Calculated properties

We ran HSE06 hybrid DFT on the neutral Ga self-interstitial in rhombohedral GaB4P5 in #160 (40-atom cell) (remark: doubtful: the average over energy may be far from the value at the Fermi level itself, and can even change the other way) and found that its near-Fermi-level density of states (DOS, window half-width ≈ 0.4 eV) is 0.057 states/eV per atom.